{"compound": "defect wurtzite HC₂N₃ (110)", "system": "11.6 Å thick", "method": "GGA-PBEsol", "surface energy [J/m^2]": 0.4}
{"compound": "CoGa2", "space_group": "Cmcm", "system": "(001) surface, 17.2 Å film", "method": "r²SCAN+rVV10", "surface energy [J/m^2]": 1.8}